LAK on r2SCAN geometries run on amorphous In-Ga oxide (In:Ga = 2:1), O atom (neighbours Ga at 1.81 Å (which has 4 O), In at 2.05 Å (6 O), In at 2.08 Å (6 O); 3.52 Å from the defect) at an O vacancy (charge +2; the missing O was bonded to 2 In and 1 Ga; nearest metals Ga at 1.9 Å, In at 2.5 Å, In at 2.8 Å, In at 3.2 Å and In at 3.6 Å) (remark: such values missed their lab check; a learned potential made the glass; includes a lasting rearrangement of the glass) finished: ¹⁷O quadrupolar coupling constant C_Q = 4.28 MHz, quadrupolar asymmetry = 0.16